Calculated properties

4H-SiC (P6_3mc, no. 186), S on the C site neighboring vanadium on the Si site, 4H polytype, charge +1, spin 1, on the quasi-cubic site of C and the quasi-cubic site of Si, about C3v symmetry, nucleus: Si with 3 C at 1.84 to 1.85 Å and 1 S at 2.18 Å, 3.73 Å from the atom with the most spin, mean of 3 alike | HSE06 (remark: the isotropic part lacks core polarization) | ²⁹Si Fermi contact term -5.13 MHz | b(²⁹Si) (A∥ = a + 2b) -0.80 MHz
diamond cubic Si (Fd-3m, no. 227), substitutional Ga neighboring substitutional Te (Ga_{Si}–Te_{Si}), charge 0, spin 1/2, about C3v symmetry, nucleus: Si with 4 Si at 2.35 to 2.36 Å, 5.77 Å from the atom with the most spin, mean of 6 alike | r2SCAN on HSE06 geometries (remark: the cell is far too small for this state; sensitive to the k-mesh; the isotropic part lacks core polarization) | ²⁹Si Fermi contact term -20.6 MHz | b(²⁹Si) (A∥ = a + 2b) -0.35 MHz